First-principles data

Br5Mg4P(10-10) (P-62m, hexagonal), 6.8 Å slab by PBE0@PBE => CBM depth below vacuum 2.58 eV
ordered Zr0.25Ti0.75N (Pm-3m, cubic), Va_Zr^0 defect, vs. pure elements, 32 atoms/cell by r2SCAN => formation energy E_f 3.53 eV
BiMn(11-20) (P6_3/mmc, hexagonal), 6.3 Å slab by LDA (remark: doubtful: it includes the strain energy of another functional's geometry) => E_surf 1.10 J/m2
ordered In0.5Al0.5P (P3m1, trigonal), Va_In^0 defect (site 1 of 2), vs. pure elements, 32 atoms/cell by PBE+D4 (remark: doubtful) => formation energy E_f 3.66 eV
MgSSeZn (Pmm2, orthorhombic), As_Se defect, 1 out of 8 by PBE0@PBE (remark: doubtful) => calculated largest energy gap near the Fermi level 1.917 eV
InTe (Fm-3m), (001) surface, 6.3 Å film by rVV10 => WF 4.60 eV
AgO4I (I-42m), (110) surface, 7.4 Å film by PBEsol => CBM depth below vacuum 6.14 eV
N3NbTi2(001) (I4/mmm, tetragonal), 6.4 Å slab by PBEsol => E_surf 1.59 J/m2
ordered SnS0.25Se1.75 (Pm, monoclinic), S_Sn^0 defect (site 3 of 4), vs. pure elements, 24 atoms/cell by LDA => formation energy E_f 1.84 eV
PbS2Sn(110) (P4/mmm, tetragonal), 11.8 Å slab by vdW-DF-cx => ionisation energy 4.30 eV
rock-salt SY(001), 5.5 Å slab by r2SCAN => density of states N(E) averaged over approximately E_F ± 0.2 eV 0.345 states/eV per atom
B1 NZr by PBE (remark: doubtful: it includes the strain energy of another functional's geometry) => E_f -1.76 eV per atom; vs experiment: formation enthalpy = -365.5 kJ/mol, or -1.894 eV/atom (298 K)
CaF4Pb (P2_1/m, monoclinic) by PBEsol+D3 (remark: doubtful: it includes the strain energy of another functional's geometry) => E_f -3.28 eV per atom
Ta, (111)-cut slab, ca. 10 Å thick by PBE => WF 3.84 eV
ordered Cd0.5Zn0.5Cl2 (C2/m, monoclinic) by PBE+D3(BJ) => mean interlayer distance 5.814 angstrom
HfMo2Si4Ti (C2/m, monoclinic) by r2SCAN => lattice constant a 12.73 angstrom, unit-cell edge length b 4.076 angstrom, c-axis lattice parameter 4.761 angstrom, crystallographic density D_x 7.196 g/cc, mean NN distance 2.530 angstrom, conventional unit cell angle β 97.58 degrees
AlAsPdTi(100) (Pmn2_1, orthorhombic), 3.6 Å slab by PBE => density of states N(E) averaged over approximately E_F ± 0.2 eV 0.739 states/eV per atom
ordered AlAs0.5Sb0.5(010) (Cm, monoclinic), 7.9 Å slab by PBEsol => E_surf 0.67 J/m2
GaIn5N6 (P3m1, trigonal), Va_N^0 defect (site 1 of 6), vs. pure elements, 36 atoms/cell by PBE => formation energy E_f 1.58 eV
HgS2SeZn2 (P3m1, trigonal), Au_Hg defect (next to 1 S and 3 Se), 1 out of 6 by PBE (remark: doubtful: the moment doesn't fit the electron count, so bands are partly filled on this k-mesh) => calculated energy gap between occupied and unoccupied states 0.000 eV
AgAl12Au2CuLa4 (I4mm, tetragonal) by r2SCAN (remark: doubtful: it includes the strain energy of another functional's geometry) => E_f -0.61 eV per atom
BiSe4Ta (P2/m, monoclinic) by LDA (remark: doubtful: it includes the strain energy of another functional's geometry) => E_f -0.49 eV per atom
MoS3SeW (Pm, monoclinic), freestanding sheet, 2 layers thick by HSE06 => calculated band gap E_g 1.64 eV
AlCMoNb (P-6m2, hexagonal) by PET-OMAD-S (machine-learned potential) => E_f -0.40 eV per atom